DFT results

Formula, Space group, System, Functional, Remark, Result
"pair of In2S3 monolayers isostructural with α-In2Se3 and stacked as AbBcA (lower, fourfold side down) and BaCcB (upper, fourfold side up)", -, "strain: +2% biaxial, stacking order: bottom → top, anions: uppercase", HSE06 on r2SCAN+rVV10 geometries, not checked against measurements, "E_VBM relative to the top-surface vacuum level, at k = Γ + 0.41(K − Γ) -5.955 eV; wavefunction weight on layer 1 from the bottom at the valence band edge Ev 49 %; wavefunction weight on layer 2 from the bottom at the valence band edge Ev 51 %; conduction band minimum at Γ relative to the top vacuum level -4.293 eV; share of the CBM partial charge density in layer 1 from the bottom 56 %; share of the CBM partial charge density in layer 2 from the bottom 44 %"
Al3Hf, I4/mmm, "free-standing 0.94 nm thick (112) film, D022 structure, 4 atomic layers, 300 K, current along [11-1]", PBEsol + non-self-consistent spin-orbit coupling on rescaled r2SCAN geometries, not checked against measurements, ballistic conductance per unit width G/W 4.89 G₀/nm; ballistic conductance per unit cross-sectional area 0.404 ×10¹⁵ S/m²; per-area ballistic conductance ratio (G/A)/(G/A)_bulk 0.843; electrical conductivity normalized to the bulk value for the same constant relaxation time 0.470
a-InGaZnO4 at a low density of 5.53 g/cm³, -, "O atom (bonded to 1 In, 1 Ga and 2 Zn; 3.02 Å from the defect) at an O vacancy with one H 2.2 Å away (charge -1; as H on metal; the missing O was bonded to 2 In and 1 Ga; the metals nearest to the vacant site are In at 1.4 Å, In at 1.9 Å, Ga at 2.9 Å, Zn at 3.0 Å and Ga at 3.1 Å)", HSE06 on r2SCAN geometries, "such values missed their lab check; a learned potential made the glass; it may ionize in a larger cell; metals trap two of the electrons, and in HSE06 such forms are almost never as stable as charge +1", C_Q(¹⁷O) -3.65 MHz
In3AlAs4, "P-43m, no. 215", "Be_In center, ordered phase of the alloy", HSE06 + a hydrogenic model with r2SCAN's band mass, "spin-orbit coupling matters here, and is left out; not checked against measurements", transition level ε(0/-) measured from the VBM 0.04 eV; transition level ε(0/-) measured down from the CBM 0.99 eV
OH-terminated α-cristobalite SiO2(101) with 4.9 single Si-OH groups per nm², -, "band of the antisymmetric Hf-Cl stretch of Cl bonded to Hf (one mode per cell) at the reacting site before the step O-HfCl3* + iPrOH → O-HfCl2(OiPr)* + HCl (earlier: HfCl4 binds at O-H and loses Cl as HCl), in-plane cell area of 1.6 nm²", r2SCAN+rVV10, "not checked against measurements; less sure, as it couples to atoms that were held", IIR per cell (E ⊥ surface) 5.1 km/mol
"initially bare monoclinic WO3(001), after replacing 1.8 O per nm² by S", -, 1.08 nm² cell, HSE06//r2SCAN+rVV10, -, "highest occupied energy level in the top half of the slab with respect to vacuum -8.17 eV; lowest unoccupied eigenvalue of the upper half of the slab, aligned to the vacuum level -6.23 eV"
substitutional In on the As site near the In-terminated InAs(001) surface covered with HfO2, -, "8.2 Å into the InAs from interface 1, the upper cation-terminated (001) face of InAs against HfO2, at a site bonded to 4 In, Fermi level at the VBM of InAs, against tetragonal In and grey As", r²SCAN, one site in one model; includes a wider rearrangement of the stack; its depth differs with its charge; not checked against measurements, defect formation energy in charge state +4 3.25 eV
Ge-Ge bond oxidation of Ge(GeH3)2(OH)-GeH3 (germanium cluster model) by H2O2 with F⁻ in aqueous solution, -, "3 additional explicit water molecules, 1 M preassociated etchant, stepwise oxidation", ωB97M-V/SMD//B3LYP-D4, this method missed its lab check; ωB97M-V's barriers for Ge and SiGe are far above those from measured etch rates, contribution of the gas-phase electronic energy to Δ‡G at T = 25 °C 1.8 kJ/mol; implicit-solvent correction to the activation free energy at 25 °C 83.8 kJ/mol; zero-point energy contribution to the Gibbs free energy of activation at 25 °C -7.5 kJ/mol; thermal enthalpy term ΔH‡_therm of the Gibbs energy of activation at 25 °C 2.8 kJ/mol; contribution of the entropy of activation to ΔG‡ at 25 °C (−TΔS‡) 48.2 kJ/mol